BeCd3Te3Se (R3m)
functional: Hartree-Fock+SOC
V/N: 32.6 A^3/atom

SrCaPt2Zn (Imm2)
functional: MS-PBEl
enthalpy of formation: -0.75 eV per atom